DFT results

crystal, symmetry, theory, result
Y4RuRh, "I4_1/amd, tetragonal", r2SCAN, nearest-neighbour bond length d(Y–Ru) 2.92 Å; nearest-neighbour bond length d(Y–Rh) 2.94 Å
Ca8PdSn2, "C2/m, monoclinic", r2SCAN, electronic DOS at the Fermi energy 0.34 per eV per atom
vanadium disulfide (VS2), "P6_3/mmc, hexagonal", r²SCAN+rVV10, net magnetic moment μ 0.31 μ_B/atom
Sc8As3P3S, "R-3m, rhombohedral", r2SCAN, ρ × λ (worst axis) 39.3 ×10⁻¹⁶ Ω m²
Tl3SmSb2Se6, C2/m, r²SCAN+rVV10, Sb 5p orbital occupancy per atom 2.4; Se 4p orbital occupancy per atom 4.5; band center ε_4p − E_VBM of occupied Se states -2.41 eV
Hf2ZrNi4Bi4, "I-42m, tetragonal", r2SCAN, compression modulus 107 GPa
LaFeCoAs2, "I-4m2, tetragonal", r²SCAN with spin–orbit coupling, magnetic anisotropy constant K 1.27 MJ/m³; magnetic anisotropy ΔE 0.36 meV per magnetic atom
Ba2Zn3Ga, Cm, r2SCAN, ρ × λ (worst axis) 57.2 ×10⁻¹⁶ Ω m²